DFT results

crystal; space group; system; functional; percentage ratio of third-order to harmonic forces under classical thermal sampling; percentage contribution of four-phonon processes to the scattering of heat-carrying phonons; percentage of κ_lat carried by phonon coherences
orthorhombic TiY2O5; Pnma; 600 K; r²SCAN; 20; 6; 20
tetragonal BeLi2SiS4; I-4; 300 K; r²SCAN; 17; 8; 1
trigonal Ge2Te3; P-31m; 300 K; r²SCAN+rVV10; 21; 6; 6
monoclinic InCuBaF7; C2/c; 300 K; r²SCAN; 22; 17; 26
orthorhombic Ba2Se3; Cmc21; 300 K; r²SCAN+rVV10; 23; 15; 28
orthorhombic FeCoS2; Aem2; 300 K; r²SCAN+rVV10; 20; 15; 1
Rb4SiTe4; P42/nmc; at 300 K; r²SCAN+rVV10; 25; 10; 18
monoclinic Na2Sb4O7; C2/c; 300 K; r²SCAN; 17; 16; 26
monoclinic Zn2Ge2AsP3; C2; 600 K; r²SCAN; 23; 14; 1
rhombohedral PrCsS2; R-3m; 300 K; r²SCAN+rVV10; 22; 11; 2
tetragonal Ga2GeTe; I-42d; 600 K; r²SCAN+rVV10; 25; 19; 4
trigonal NiLaIO6; P312; 600 K; r²SCAN; 19; 8; 10